r2SCAN+U run on Ba2EuNiTa2O9 (I4/mmm) finished: formation enthalpy = -3.1 eV per atom